Computed values

| compound | system | functional | remark | infrared intensity I⊥ (per cell, field perpendicular to the surface plane) [km/mol] |
|---|---|---|---|---|
| hydroxylated (101) face of α-cristobalite SiO2 with 4.9 OH nm⁻² present as single silanols | band of the bend of OH bonded to Hf (mixed with the torsion of OH bonded to Si; the higher in wavenumber of 2 such; one mode per cell) at the reacting site after the step O-Hf(C5H5)(OH)2* + H2O → O-Hf(OH)3* + CpH (earlier: HfCp(NMe2)3 binds at O-H and loses NMe2 as HNMe2, then H2O replaces the grafted group's NMe2 with OH, releasing HNMe2 (twice)), cell area 1.6 nm² | DFT-PBEsol | not checked against measurements; the product may have lower forms; less sure, as it couples to atoms that were held | 0.6 |